First-principles data

| Compound | Symmetry | Method | Remark | Result |
|---|---|---|---|---|
| La2RuAlO6 | Fm-3m | RPBE | - | theoretical electronic band gap 0.00 eV |
| Eu5Al2Sb6 | Pbam | PBE+U | - | lattice parameter a 12.63 Å; b 14.56 Å; c lattice constant 4.581 Å |
| cubic antiperovskite Ca3GeO | - | PET-MAD-S 1.6 (machine-learned potential) | without LO-TO splitting | maximum zone-center phonon frequency (no LO-TO splitting) 343 1/cm |
| Na2TaNbO6 | R3 | WC | - | theoretical electronic band gap 2.80 eV |